Within PBEsol ΔSCF on r2SCAN+rVV10 geometries, a surface Ti atom (bonded to 5 N, and to Cl of the adsorbate; level with the adsorbate-free surface's top heavy atom; one of 3 alike) beside intact adsorbed MoOCl4 on bare TiN(100) (coverage 0.86 per nm²) (remark: its lab check passed, but had no case like this; partly dissociated, with a bond stretched by over 18%; may be in another magnetic state; may include a change of magnetic state) is found to have a ΔBE(Ti 2p3/2) vs. the substrate peak of 0.03 eV.